Calculated properties

Calculations on Li$_3$UO$_4$ in I4/mmm, #139 with r²SCAN yield a formation energy of -2.8 eV/atom.